Calculated properties

Pd3Bi2As (Cmc21), neutral Bi vacancy by r2SCAN → total magnetic moment difference (cell with one vacancy minus perfect cell) 0.00 μB
YHfN2 (R-3m) by LDA → magnetic moment 0.00 μB per atom